r2SCAN+rVV10 predicts that InGaS3 (P61, No. 169) has a density of 3.99 g/cm3, an energy above the convex hull of competing phases of 6 meV per atom and a cohesive energy of 3.76 eV per atom. r2SCAN gives KZnAs (P4/nmm, No. 129) a bulk elastic modulus of 30 GPa. r2SCAN gives Sr2Rh3Ga9 (C2/c, No. 15) a net magnetization of 0.00 μ_B/atom. r2SCAN+rVV10 gives Ga3Re(NO2)4(NO3)16 (P1, No. 1) a V/N of 12.3 A^3/atom. r2SCAN predicts that the (001) surface of Pt3CuAl (Cmcm) has a γ_surf of 2.03 J m⁻². r2SCAN predicts that MgSnTeO6 (P-31c, No. 163) has a V/N of 11.7 A^3/atom. r2SCAN gives Ti3O4F (C2/m, No. 12) a modulus of rigidity (G) of 69 GPa and a modulus of elasticity of 181 GPa. r2SCAN, from the Fermi surface predicts that FeGa2Al6 (P4/nbm, No. 125) has a direction-averaged plasma frequency of 3.43 eV. r2SCAN gives LiCaNi2Ge2 (P-3m1, No. 164) a modulus of rigidity (G) of 45 GPa and a modulus of elasticity of 113 GPa. r2SCAN gives a Sc2Ir6B(311) slab (Fm-3m, No. 225) an electron work function of 4.47 eV. r2SCAN gives the (331) surface of PaTiTc2 (Fm-3m) an electron work function of 3.65 eV. r2SCAN+rVV10 predicts that the (101) surface of Li2Sr2Nb3O10 (I4/mmm) has a γ_surf of 1.24 J m⁻². r2SCAN gives Ba3VO6 (Cmc21, No. 36) (remark: the magnetic order is undecided) a net magnetization of 0.10 μ_B/atom. r2SCAN predicts that Ca2Pd2Ga (Fdd2, No. 43) has a bulk elastic modulus of 62 GPa. r2SCAN, against HSE06's band edges gives Ni on Al's site in Al8SbAs7 (F-43m) a donor depth below Ec of 1.41 eV, an acceptor transition level relative to the valence band maximum of 0.68 eV and a deepest defect transition level, from the nearer of the VBM and CBM of 0.68 eV. r2SCAN gives Fe3Ni4Ga (I4/mmm, No. 139) a V/N of 11.4 A^3/atom.